We ran r²SCAN+rVV10 on a surface Si atom (bonded to 2 Si, and to 2 F of the adsorbate; level with the adsorbate-free surface's top heavy atom) beside reacted SF6 (split into F4S (with no bond to the surface) and 2 × F (on Si)) on H-terminated Si(100)-(2×1) (one H per dimer atom) (at a coverage of 0.85/nm²) (remark: other products may be lower) and found that its shortest Si-Si bond distance is 2.33 Å, its largest bond length d(Si–Si) is 2.35 Å, its shortest surface–adsorbate Si–F distance is 1.60 Å and its d_max(Si–F_ads) is 1.61 Å.